| Compound | System | Theory | Result |
|---|---|---|---|
| gaseous OsF3 | name: osmium trifluoride | ωB97X-D3(BJ) | net Hirshfeld charge on the Os atom 0.58 e; min. signed Hirshfeld charge on one F atom -0.20 e; maximum F partial atomic charge (Hirshfeld) -0.19 e; net Hirshfeld spin population at the Os site 2.49; lowest Hirshfeld spin population on a single F atom 0.14; maximum Hirshfeld net spin (α − β) at any one fluorine centre 0.19 |
| gaseous OsO2Cl2 | name: dichlorodioxoosmium | ωB97X-D3(BJ) | net Hirshfeld charge on the Os atom 0.66 e; Hirshfeld charge per O atom -0.22 e; Hirshfeld charge per Cl atom -0.11 e |